Q: What does PBE+D3(BJ) give for the (010) surface of Cd3HgZnTe5 in Cm (4.5 Å film)?
A: The VBM depth below vacuum is 5.20 eV.

Q: What does r2SCAN meta-GGA give for ordered Hf1.5Zr0.5Au3In3 in I-42m?
A: The calculated band gap Eg is 0.00 eV.

Task: estimate the DFT (PBEsol) result for the (001) surface of CoNiSi2 in P21 (8.8 Å film).
Answer: average nearest-neighbour interatomic distance 2.296 angstrom, slab thickness d between the centres of the outermost atoms 7.387 angstrom and shortest nearest-neighbor distance 2.267 angstrom

Task: estimate the DFT (PBE) result for the (110) surface plane of monoclinic Nb6C5 in C2/m (t_film = 9.1 Å).
Answer: surface energy σ 2.71 J/m^2

Task: estimate the r2SCAN meta-GGA result for Ag2Na3Cl5 in Immm.
Answer: lowest optical phonon frequency at Γ (imaginary shown as negative) 40.36 1/cm

Task: estimate the DFT (PBE) result for a Ge substitutional on Ga in ordered In0.5Ga0.25Al0.25P in P3m1 (on 1 of 4 sublattice sites) (remark: doubtful: the moment doesn't fit the electron count, so bands are partly filled on this k-mesh).
Answer: cell spin magnetic moment 0.560 μ_B and largest local spin magnetic moment μ_spin 0.071 μ_B

Q: What does DFT (PBE) give for SnGe4C in P3m1?
A: The density of states within about 0.4 eV of the Fermi energy is 0.184 states/eV per atom.

Task: estimate the MS2 result for the (001) surface plane of FeB in Pnma (t_film = 5.9 Å).
Answer: magnetization M 1.00 μ_B/atom